First-principles data

compound, space group, case, functional, remark, result
monoclinic BiSb3Te6, "Cm, #8", "two-dimensional crystal, 3 layers thick", MACE-MPA-0+D3(BJ) (machine-learned potential), -, cleavage energy 0.50 J/m2
FeTa2O6, P42/mnm, -, AM05, -, net magnetic moment 0.44 μB/atom
tetragonal GeAlAsSe, "P4/mmm, #123", "(110) slab, t_film = 13.7 Å", PBE, doubtful, surface energy 0.23 J/m2
O3-type sodium chromium disulfide, -, "P substitutional on S (PS), 1/14 substitution", PBEsol, -, net spin moment of the cell 20 μB; largest spin moment on one atom 2.653 μB
monoclinic In2GaN3, "C2/m, #12", "neutral Ga monovacancy (VGa), biaxial ε_∥ = +2.25% in (10-10) ({211} in cubic indices), 24 atoms/cell", PBEsol, "doubtful: the moment doesn't fit the electron count, so bands are partly filled on this k-mesh", net spin moment of the cell 1.686 μB; largest spin moment on one atom 0.178 μB
face-centered cubic ruthenium, -, "(110) slab, t_film = 6.7 Å", PBEsol, -, density of states within about 0.2 eV of the Fermi level 1.164 states/eV per atom
trigonal TaSiC2, "P3m1, #156", "(11-20) slab, t_film = 9.6 Å", PBEsol, -, density of states within about 0.2 eV of the Fermi level 0.299 states/eV per atom
MnFe2Ni9, P4/mmm, -, PBE, doubtful: it includes the strain energy of another functional's geometry, formation energy -0.10 eV/atom